Relaxed structures from a DFT study of interstitial Hf at the 90° Shockley partial in Si (Fd-3m)

They can include metastable forms and reference structures, such as a clean host or a free molecule. Learned potentials proposed many of the starting structures, and made any amorphous part.

The defect in the dipole's cell (HfSi576, charge +1, net moment 1 μB), relaxed in r2SCAN:
577
Lattice="18.8602 -18.9094 0.0129 21.0645 18.9094 -0.0214 0 0 15.3992" pbc="T T T"
Si 19.64 -16.151 0.021
Si 21.828 -15.347 0.019
Si 15.064 -13.001 0.014
Si 21.737 -12.99 0.015
Si 17.287 -12.204 0.018
Si 23.923 -12.161 0.014
Si 10.545 -9.855 0.017
Si 17.26 -9.838 0.014
Si 23.9 -9.819 0.011
Si 19.487 -9.054 0.013
Si 19.521 -6.693 0.014
Si 26.132 -6.698 0.004
Si 8.26 -5.878 0.01
Si 15.072 -5.895 0.007
Si 21.749 -5.904 0.011
Si 28.346 -5.935 0.025
Si 34.847 -3.691 0.008
Si 28.4 -3.588 0.036
Si 15.171 -3.529 0.006
Si 21.855 -3.545 0.012
Si 3.683 -2.755 0.019
Si 17.445 -2.757 0.008
Si 24.09 -2.754 0.006
Si 17.74 -0.408 0.017
Si 1.084 0.395 0.029
Si 19.979 0.395 0
Si 20.251 2.745 0.011
Si 34.007 2.678 0.011
Si 7.338 2.791 0.002
Si 13.742 2.893 0.019
Si 22.496 3.546 0.014
Si 36.215 3.541 0.011
Si 15.951 3.601 0.01
Si 16.014 5.936 0.011
Si 22.613 5.904 0.006
Si 29.339 5.873 0.029
Si 18.226 6.702 0.005
Si 24.855 6.687 0.009
Si 31.599 6.651 0.002
Si 18.252 9.046 0.006
Si 11.644 9.057 -0.007
Si 24.89 9.053 0.004
Si 13.851 9.815 0.026
Si 20.457 9.843 0
Si 27.123 9.841 0.013
Si 20.428 12.198 -0.002
Si 27.103 12.214 0
Si 16.039 12.895 0.001
Si 22.634 12.994 -0.005
Si 22.542 15.352 -0.007
Si 18.123 16.119 -0.006
Si 3.35 -0.397 0.08
Si 7.631 0.429 0.072
Si 29.224 3.491 0.13
Si 13.834 12.147 0.058
Si 30.62 -2.868 0.155
Si 13.35 0.611 0.266
Si 31.168 -0.641 0.717
Si 11.136 0.616 1.256
Si 33.377 -0.631 1.669
Si 11.723 -3.421 1.807
Si 10.575 2.866 1.762
Si 16.325 -16.15 1.944
Si 18.524 -15.344 1.945
Si 18.421 -12.988 1.939
Si 25.023 -12.958 1.924
Si 13.895 -12.254 1.938
Si 20.629 -12.197 1.937
Si 13.892 -9.86 1.929
Si 20.598 -9.841 1.935
Si 27.187 -9.82 1.909
Si 16.133 -9.062 1.94
Si 29.406 -9.1 1.928
Si 9.428 -9.033 1.944
Si 22.807 -9.042 1.936
Si 29.404 -6.781 1.936
Si 16.168 -6.686 1.942
Si 22.837 -6.692 1.935
Si 9.436 -6.629 1.93
Si 18.416 -5.908 1.94
Si 25.053 -5.91 1.929
Si 11.689 -5.819 1.87
Si 25.146 -3.559 1.931
Si 4.837 -3.53 1.948
Si 18.521 -3.545 1.943
Si 33.765 -2.924 1.928
Si 20.773 -2.754 1.934
Si 14.06 -2.701 1.91
Si 21.045 -0.403 1.92
Si 27.611 -0.431 1.9
Si 23.314 0.391 1.877
Si 37.719 0.4 1.914
Si 23.598 2.742 1.931
Si 4.075 2.762 1.934
Si 16.962 2.753 1.94
Si 32.731 3.382 1.926
Si 19.188 3.542 1.938
Si 25.88 3.503 1.939
Si 6.226 3.609 1.906
Si 12.709 3.727 1.924
Si 32.72 5.8 1.915
Si 19.296 5.895 1.932
Si 25.977 5.879 1.926
Si 12.733 6.034 1.933
Si 14.949 6.732 1.936
Si 21.519 6.696 1.931
Si 8.341 6.767 1.864
Si 14.956 9.058 1.947
Si 21.556 9.055 1.929
Si 28.259 9.053 1.941
Si 17.16 9.825 1.936
Si 23.778 9.849 1.927
Si 17.132 12.162 1.938
Si 23.757 12.213 1.924
Si 19.316 12.979 1.924
Si 25.979 13.014 1.926
Si 19.226 15.329 1.919
Si 21.406 16.14 1.917
Si 21.088 18.498 1.926
Si 31.6 -6.026 2.021
Si 27.365 -2.789 1.96
Si 7.06 -2.702 1.956
Si 14.532 -0.373 2.013
Si 4.481 0.417 1.999
Si 16.75 0.399 1.966
Si 30.383 2.643 2.034
Si 28.233 6.66 1.967
Si 31.588 -3.703 2.09
Si 6.793 -0.337 2.107
Si 29.804 0.342 2.327
Si 11.235 -0.341 3.464
Si 34.277 0.333 3.674
Si 9.465 3.684 3.696
Si 26.09 -9.071 3.841
Si 12.777 -9.028 3.846
Si 12.794 -6.628 3.824
Si 10.662 -2.646 3.755
Si 24.297 -0.406 3.833
Si 36.583 -0.424 3.784
Si 1.107 0.406 3.845
Si 26.515 0.37 3.792
Si 33.99 2.698 3.825
Si 13.682 2.781 3.83
Si 36.211 3.532 3.836
Si 9.448 6.008 3.766
Si 31.607 6.636 3.849
Si 24.868 6.691 3.848
Si 24.908 9.066 3.848
Si 20.419 12.189 3.849
Si 27.146 12.264 3.847
Si 22.623 12.986 3.846
Si 22.526 15.342 3.841
Si 18.118 16.138 3.838
Si 19.649 -16.145 3.869
Si 21.833 -15.34 3.87
Si 15.065 -13.011 3.857
Si 21.733 -12.991 3.863
Si 17.288 -12.212 3.861
Si 23.926 -12.194 3.859
Si 10.548 -9.867 3.86
Si 23.891 -9.851 3.857
Si 17.263 -9.848 3.859
Si 19.489 -9.06 3.859
Si 19.524 -6.701 3.859
Si 26.095 -6.743 3.853
Si 28.311 -6.044 3.856
Si 15.057 -5.869 3.865
Si 21.749 -5.906 3.858
Si 8.324 -5.797 3.864
Si 28.336 -3.737 3.866
Si 21.853 -3.551 3.855
Si 34.831 -3.628 3.88
Si 15.131 -3.493 3.872
Si 8.313 -3.383 3.854
Si 3.659 -2.76 3.862
Si 24.08 -2.76 3.852
Si 17.425 -2.745 3.87
Si 3.338 -0.402 3.869
Si 17.726 -0.396 3.927
Si 13.432 0.424 3.904
Si 19.998 0.392 3.88
Si 20.263 2.743 3.861
Si 26.978 2.7 3.882
Si 7.291 2.894 3.858
Si 15.898 3.549 3.86
Si 22.508 3.541 3.855
Si 29.353 5.833 3.907
Si 15.991 5.9 3.861
Si 22.623 5.904 3.852
Si 18.208 6.677 3.857
Si 11.641 6.77 3.854
Si 18.242 9.024 3.855
Si 11.639 9.09 3.861
Si 13.859 9.806 3.879
Si 20.446 9.834 3.853
Si 27.144 9.874 3.856
Si 13.848 12.127 3.91
Si 16.028 12.94 3.863
Si 30.472 -2.879 4.019
Si 29.315 3.433 3.975
Si 7.703 0.605 4.123
Si 29.907 -0.629 4.523
Si 9.907 0.609 5.124
Si 27.702 -0.617 5.536
Si 10.442 2.852 5.629
Si 11.713 -3.432 5.739
Si 33.429 -0.442 5.698
Si 37.709 0.394 5.702
Si 8.355 6.747 5.716
Si 21.111 18.508 5.741
Si 16.306 -16.157 5.783
Si 18.511 -15.355 5.792
Si 18.413 -12.996 5.79
Si 25.021 -12.944 5.798
Si 13.943 -12.202 5.781
Si 20.622 -12.207 5.79
Si 20.588 -9.851 5.788
Si 13.917 -9.826 5.769
Si 27.194 -9.829 5.762
Si 22.797 -9.06 5.782
Si 29.4 -9.068 5.797
Si 9.43 -9.043 5.786
Si 16.153 -9.046 5.782
Si 16.184 -6.679 5.779
Si 22.819 -6.714 5.785
Si 29.4 -6.746 5.804
Si 9.436 -6.641 5.784
Si 31.607 -6.013 5.841
Si 18.429 -5.906 5.783
Si 25.03 -5.945 5.778
Si 11.683 -5.829 5.763
Si 25.092 -3.61 5.782
Si 4.821 -3.54 5.777
Si 18.537 -3.547 5.783
Si 27.301 -2.899 5.77
Si 20.789 -2.754 5.784
Si 33.713 -2.806 5.777
Si 7.031 -2.703 5.77
Si 14.021 -2.696 5.82
Si 21.072 -0.405 5.799
Si 4.319 0.411 5.822
Si 23.313 0.401 5.784
Si 16.949 2.745 5.788
Si 4.075 2.774 5.785
Si 23.592 2.751 5.785
Si 19.182 3.531 5.781
Si 25.862 3.531 5.781
Si 32.864 3.512 5.783
Si 6.233 3.631 5.803
Si 12.655 3.582 5.756
Si 12.701 5.927 5.764
Si 19.294 5.887 5.778
Si 25.968 5.898 5.781
Si 32.787 5.885 5.77
Si 14.914 6.69 5.786
Si 21.518 6.687 5.775
Si 28.222 6.674 5.799
Si 14.938 9.028 5.8
Si 21.555 9.047 5.773
Si 28.256 9.061 5.784
Si 17.147 9.805 5.777
Si 23.777 9.839 5.772
Si 17.128 12.146 5.772
Si 23.753 12.203 5.767
Si 19.31 12.981 5.771
Si 25.969 13.009 5.765
Si 19.225 15.338 5.764
Si 21.41 16.145 5.766
Si 31.588 -3.691 5.887
Si 6.528 -0.37 5.884
Si 14.268 -0.336 5.95
Si 16.591 0.403 5.85
Si 30.645 2.677 5.871
Si 31.245 0.37 6.136
Si 9.815 -0.371 7.309
Si 10.412 -2.677 7.596
Si 26.794 0.326 7.56
Si 34.532 0.361 7.585
Si 9.463 3.676 7.589
Si 9.44 5.999 7.643
Si 19.635 -16.15 7.722
Si 21.824 -15.347 7.723
Si 15.074 -12.992 7.712
Si 21.736 -12.99 7.715
Si 17.295 -12.199 7.716
Si 23.922 -12.161 7.714
Si 10.55 -9.856 7.714
Si 17.264 -9.834 7.713
Si 23.899 -9.82 7.711
Si 19.49 -9.051 7.713
Si 12.787 -9.047 7.695
Si 26.107 -9.039 7.688
Si 12.817 -6.662 7.674
Si 19.523 -6.691 7.714
Si 26.129 -6.7 7.703
Si 8.26 -5.875 7.706
Si 15.074 -5.895 7.706
Si 21.752 -5.903 7.712
Si 28.342 -5.935 7.726
Si 28.385 -3.589 7.731
Si 34.818 -3.646 7.676
Si 8.188 -3.503 7.697
Si 15.172 -3.529 7.706
Si 21.858 -3.544 7.714
Si 3.684 -2.752 7.718
Si 17.447 -2.757 7.708
Si 24.095 -2.755 7.708
Si 17.743 -0.409 7.718
Si 24.464 -0.414 7.656
Si 36.738 -0.421 7.655
Si 1.085 0.398 7.729
Si 19.984 0.394 7.702
Si 20.254 2.743 7.708
Si 26.998 2.69 7.674
Si 34.037 2.695 7.7
Si 7.338 2.792 7.703
Si 13.74 2.892 7.718
Si 29.296 3.448 7.69
Si 22.5 3.545 7.706
Si 15.949 3.601 7.709
Si 36.236 3.554 7.7
Si 16.014 5.935 7.71
Si 22.612 5.903 7.703
Si 29.358 5.853 7.714
Si 31.611 6.649 7.692
Si 11.645 6.739 7.685
Si 18.226 6.699 7.702
Si 24.853 6.686 7.703
Si 18.253 9.042 7.7
Si 11.644 9.061 7.693
Si 24.89 9.054 7.7
Si 13.85 9.819 7.725
Si 20.457 9.844 7.698
Si 27.118 9.856 7.698
Si 20.428 12.199 7.693
Si 27.1 12.225 7.691
Si 16.027 12.927 7.685
Si 22.634 12.996 7.693
Si 22.544 15.354 7.69
Si 18.113 16.125 7.685
Si 30.601 -2.867 7.84
Si 3.35 -0.395 7.781
Si 7.63 0.43 7.772
Si 13.831 12.152 7.756
Si 13.349 0.61 7.965
Si 31.154 -0.621 8.304
Si 11.135 0.616 8.956
Si 33.349 -0.631 9.328
Si 11.723 -3.419 9.505
Si 10.576 2.866 9.461
Si 16.314 -16.154 9.643
Si 18.419 -12.988 9.64
Si 25.023 -12.958 9.625
Si 13.903 -12.243 9.634
Si 20.629 -12.198 9.639
Si 13.895 -9.851 9.629
Si 20.597 -9.842 9.635
Si 27.187 -9.819 9.609
Si 16.136 -9.058 9.64
Si 29.406 -9.097 9.629
Si 9.428 -9.026 9.635
Si 22.807 -9.043 9.637
Si 29.403 -6.776 9.636
Si 16.171 -6.682 9.643
Si 22.837 -6.693 9.636
Si 9.437 -6.624 9.626
Si 18.418 -5.906 9.64
Si 25.054 -5.912 9.631
Si 11.69 -5.817 9.568
Si 25.145 -3.56 9.636
Si 4.837 -3.529 9.647
Si 18.523 -3.543 9.644
Si 33.759 -2.92 9.621
Si 20.776 -2.753 9.635
Si 14.061 -2.7 9.61
Si 21.054 -0.402 9.621
Si 27.613 -0.438 9.624
Si 23.328 0.392 9.575
Si 37.714 0.398 9.606
Si 23.606 2.744 9.62
Si 4.074 2.762 9.635
Si 16.963 2.753 9.638
Si 32.752 3.419 9.592
Si 19.189 3.542 9.635
Si 25.891 3.506 9.616
Si 6.226 3.61 9.607
Si 12.709 3.728 9.623
Si 32.727 5.829 9.624
Si 19.296 5.895 9.629
Si 25.979 5.884 9.617
Si 12.733 6.034 9.632
Si 14.948 6.732 9.635
Si 21.518 6.697 9.628
Si 28.225 6.689 9.624
Si 8.341 6.768 9.564
Si 14.955 9.059 9.644
Si 21.556 9.056 9.626
Si 28.254 9.073 9.615
Si 17.159 9.825 9.622
Si 23.778 9.85 9.623
Si 17.131 12.162 9.613
Si 23.758 12.214 9.621
Si 19.316 12.978 9.619
Si 25.979 13.016 9.623
Si 19.226 15.329 9.606
Si 21.406 16.14 9.613
Si 21.087 18.498 9.625
Si 18.519 -15.345 9.651
Si 31.597 -6.017 9.719
Si 27.366 -2.797 9.667
Si 7.06 -2.702 9.655
Si 14.531 -0.373 9.711
Si 4.481 0.417 9.701
Si 16.75 0.399 9.664
Si 30.332 2.752 9.696
Si 31.58 -3.691 9.775
Si 6.794 -0.337 9.807
Si 29.839 0.292 9.99
Si 11.235 -0.341 11.163
Si 34.258 0.275 11.357
Si 9.467 3.683 11.396
Si 26.093 -9.067 11.542
Si 12.777 -9.021 11.545
Si 12.795 -6.623 11.524
Si 34.851 -3.67 11.547
Si 10.662 -2.646 11.454
Si 24.309 -0.4 11.538
Si 36.591 -0.44 11.478
Si 1.105 0.404 11.545
Si 26.532 0.388 11.51
Si 33.993 2.685 11.534
Si 13.683 2.781 11.529
Si 22.511 3.543 11.547
Si 22.623 5.906 11.548
Si 9.448 6.007 11.465
Si 24.867 6.693 11.542
Si 31.602 6.665 11.543
Si 18.241 9.028 11.549
Si 24.907 9.068 11.543
Si 27.145 9.874 11.549
Si 20.419 12.188 11.546
Si 27.146 12.263 11.544
Si 16.037 12.91 11.545
Si 22.623 12.984 11.544
Si 22.525 15.34 11.539
Si 18.126 16.121 11.533
Si 19.647 -16.147 11.571
Si 21.832 -15.34 11.572
Si 15.051 -13.003 11.563
Si 21.734 -12.99 11.564
Si 17.285 -12.218 11.564
Si 23.927 -12.192 11.559
Si 10.546 -9.847 11.558
Si 17.259 -9.85 11.561
Si 23.893 -9.848 11.558
Si 19.487 -9.062 11.56
Si 19.523 -6.701 11.559
Si 26.101 -6.737 11.555
Si 28.318 -6.036 11.561
Si 15.058 -5.867 11.565
Si 21.749 -5.905 11.56
Si 8.323 -5.797 11.562
Si 28.35 -3.725 11.575
Si 15.131 -3.491 11.571
Si 21.855 -3.55 11.557
Si 8.313 -3.383 11.553
Si 3.659 -2.764 11.563
Si 24.083 -2.756 11.556
Si 17.425 -2.743 11.569
Si 3.337 -0.404 11.57
Si 17.725 -0.395 11.624
Si 13.432 0.424 11.603
Si 19.997 0.394 11.576
Si 20.265 2.745 11.557
Si 26.944 2.727 11.584
Si 7.293 2.893 11.558
Si 36.225 3.537 11.557
Si 15.9 3.55 11.559
Si 15.992 5.901 11.56
Si 29.337 5.916 11.558
Si 18.208 6.68 11.553
Si 11.641 6.769 11.553
Si 11.639 9.088 11.56
Si 13.857 9.808 11.576
Si 20.447 9.833 11.551
Si 13.846 12.129 11.607
Si 30.494 -2.87 11.72
Si 29.218 3.561 11.661
Si 7.705 0.604 11.823
Hf 31.471 1.644 11.772
Si 29.927 -0.629 12.284
Si 9.908 0.608 12.824
Si 27.707 -0.594 13.269
Si 10.444 2.851 13.329
Si 11.713 -3.431 13.439
Si 33.491 -0.6 13.412
Si 37.699 0.382 13.407
Si 8.356 6.747 13.416
Si 21.108 18.504 13.44
Si 16.301 -16.169 13.505
Si 18.508 -15.357 13.494
Si 18.411 -12.998 13.493
Si 25.022 -12.944 13.497
Si 13.927 -12.202 13.487
Si 20.621 -12.207 13.49
Si 20.588 -9.851 13.488
Si 13.91 -9.824 13.471
Si 27.195 -9.83 13.462
Si 22.798 -9.058 13.482
Si 29.401 -9.071 13.496
Si 9.425 -9.038 13.489
Si 16.149 -9.048 13.483
Si 29.403 -6.75 13.506
Si 16.182 -6.68 13.479
Si 22.822 -6.711 13.485
Si 9.434 -6.638 13.485
Si 31.608 -6.013 13.542
Si 18.427 -5.907 13.483
Si 25.035 -5.938 13.48
Si 11.682 -5.827 13.463
Si 25.101 -3.601 13.484
Si 4.821 -3.547 13.479
Si 18.535 -3.548 13.482
Si 27.315 -2.885 13.479
Si 33.782 -2.922 13.478
Si 20.785 -2.754 13.483
Si 7.03 -2.706 13.47
Si 14.021 -2.695 13.519
Si 21.064 -0.404 13.494
Si 4.32 0.409 13.521
Si 16.591 0.405 13.548
Si 23.301 0.405 13.479
Si 16.951 2.747 13.486
Si 4.078 2.773 13.483
Si 23.577 2.756 13.486
Si 19.185 3.535 13.479
Si 25.838 3.546 13.488
Si 32.797 3.536 13.546
Si 6.235 3.631 13.501
Si 12.657 3.581 13.456
Si 12.702 5.926 13.464
Si 19.294 5.893 13.478
Si 25.963 5.909 13.479
Si 32.762 5.9 13.465
Si 14.915 6.69 13.485
Si 21.52 6.687 13.474
Si 28.218 6.685 13.495
Si 14.938 9.029 13.499
Si 21.556 9.047 13.473
Si 28.251 9.067 13.483
Si 17.149 9.8 13.476
Si 23.779 9.837 13.472
Si 17.131 12.138 13.471
Si 23.753 12.201 13.467
Si 19.312 12.975 13.471
Si 25.972 13 13.468
Si 19.227 15.331 13.467
Si 21.41 16.142 13.465
Si 31.609 -3.689 13.594
Si 6.528 -0.372 13.583
Si 14.267 -0.334 13.649
Si 30.445 2.904 13.641
Si 31.399 0.245 13.945
Si 9.815 -0.372 15.01
Si 10.411 -2.679 15.297
Si 26.759 0.339 15.269
Si 34.526 0.343 15.285
Si 9.463 3.675 15.288
Si 9.44 5.997 15.343
Si 12.783 -9.048 15.398
Si 26.108 -9.038 15.387
Si 12.815 -6.663 15.375
Si 8.188 -3.505 15.398
Si 24.442 -0.411 15.351
Si 36.735 -0.425 15.367
Si 26.955 2.702 15.385
Si 11.645 6.736 15.384
